Calculated properties

At the r2SCAN meta-GGA level, F4GaTl (space group P4/mbm) shows a volume of 14.7 Å³/atom.

According to DFT (PBE), BaCaP2S6 (space group P-1) has a formation energy of -1.12 eV/atom.

At the PBE+U linear response, mean field level, O4TaV (space group I41md) (transition: Curie) shows a mean-field Curie temperature by linear response of 122 K.

At the r2SCAN+U level, KLiMnO3 (space group C2/m) shows a density of 3.20 g/cm³.